| Compound | Symmetry | Case | Method | Minimum optical phonon frequency ω_min at the Γ point (imaginary modes negative) [cm^-1] |
|---|---|---|---|---|
| SnGe₃C₂ | P3m1 | - | DFT-LDA | 70.87 |
| MgCdSn₂P₂As₂ | P1 | uniaxial [100] strain of +1.5% | GGA-PBEsol | 55.20 |
| ZrSn₂O₆ | P3̄1m | - | rigid-ion Morse (force field) | 125.2 |
| Zn6S5Te | Cm | - | HSE06 hybrid DFT | 49.74 |